First-principles data

| crystal | system | theory | TS distance between the Sb and Ga atoms that become bonded [Å] | TS distance between the C and As atoms that become bonded [Å] | TS bond length of the Sb–C bond that is cleaved [Å] | lower bound on the magnitude of the imaginary frequency at the transition state [1/cm] |
|---|---|---|---|---|---|---|
| clean GaAs(001)-c(4×4)α | reaction Sb(CH3)3(g) → Sb(CH3)2* + CH3* (dissociative adsorption; Sb(CH3)2 goes to the Ga atom and CH3 to the As atom) at the two atoms of one dimer (bare Ga and bare As), the dimer is the middle one of its block, 1.28 nm² cell | r2SCAN+rVV10 | 2.63 | 3.84 | 3.22 | 68 |